Calculated properties

the reaction Ru(CF3C(O)CC(CF3)O)(hfac)(CO)2* → Ru(hfac)(CO)2* + CF3C(O)CC(CF3)O* on Ru(0001), hfac: hexafluoroacetylacetonate / rev-vdW-DF2 (remark: this method puts whole depositions too far uphill) / reaction energy with each species adsorbed separately: -0.66 eV